Simulation summary

With DFT (PBEsol), we obtain for PbBi$_{2}$SnO$_{6}$ [R32, rhombohedral] a crystallographic density D$_{x}$ of 8.410 g/cm³, an average distance from each atom to its closest neighbor of 2.134 Å, a lattice constant a of 6.088 Å, a lattice parameter c of 15.50 Å and an avg. NN distance at the Bi site (6 neighbors) of 2.360 Å. With DFT (PBE), we obtain for α-cadmium sulfate (biaxially strained by +1.5% in the (001) plane) (remark: without LO-TO splitting) a highest-frequency Γ mode without LO–TO splitting of 1085 cm^-1. With DFT (PBE), we obtain for Hg2PCl [R3m] an atomic volume of 30.2 Å3/atom. Calculations on zirconium trisulfide [P2$_{1}$/m, monoclinic] ((001) biaxial strain, ε$_{∥}$ = +2%, ε$_{⊥}$ = 0) with rVV10 yield a strain energy per atom of 7.529 meV atom⁻¹ and an average in-plane stress (σ$_{xx}$ + σ$_{yy}$)/2 (tensile > 0) of 2.692 GPa. Calculations on Pb$_{2}$AlTaO$_{6}$ [Fm-3m, cubic] with r²SCAN+rVV10 yield a lowest optical phonon frequency at Γ (imaginary shown as negative) of 32.33 cm^-1. With DFT (PBEsol), we obtain for sinoite (disilicon dinitride oxide) (biaxially strained by +2% in the (100) plane) (remark: without LO-TO splitting) a highest-frequency Γ mode without LO–TO splitting of 1068 cm^-1. Calculations on SrPbRu2O6 [I-42m] (+0.5% biaxial strain in the (001) plane) with MACE-MPA-0 (machine-learned potential) yield an atomic volume of 12.7 Å3/atom. With GW (G0W0@LDA), we obtain for SrGaSiH [P3m1, trigonal] a theoretical minimum direct band gap of 1.536 eV. Calculations on HfZr$_{2}$TiN$_{4}$ [Pmm2, orthorhombic] (ordered, space group Pmm2, 46% unlike pairs) with PW91 yield a theoretical band gap of 0.00 eV. With DFT (LDA), we obtain for GaAlPSb [Pmm2] (+1% biaxial strain in the (010) plane) a strain energy per atom of 2.095 meV atom⁻¹ and an average in-plane stress (σ$_{xx}$ + σ$_{yy}$)/2 (tensile > 0) of 1.415 GPa. Calculations on CaZn$_{5}$ [P6/mmm, hexagonal] (lattice parameters set to CaPt$_{5}$ values) with DFT (PBE) yield an average distance from each atom to its closest neighbor of 2.767 Å and an average first-shell bond length around the Zn site of 2.700 Å. Calculations on Ti$_{2}$Ru$_{3}$RhAl$_{2}$ [P4/mmm, tetragonal] (biaxially strained by -1% in the (001) plane) with DFT (PBEsol) yield an atomic volume of 13.6 Å3/atom.